Calculated properties

formula  space group  case  theory  remark  result  experiment
BaSr3I4Br4  Pm  -  optB88-vdW  doubtful: it includes the strain energy of another functional's geometry  formation energy referenced to the Pnma phases of BaIBr and SrIBr 3.886 meV atom⁻¹  -
2H-YCuO2  -  at 2.5 GPa  PBE0  -  calculated energy gap 4.9 eV  YCuO2 (phase not stated) at ambient pressure: optical gap 3.5 eV